Li$_{3}$Ag$_{2}$O$_{4}$ (C2/m) | MACE-MPA-0 (machine-learned potential) | heat of formation: -1.1 eV atom⁻¹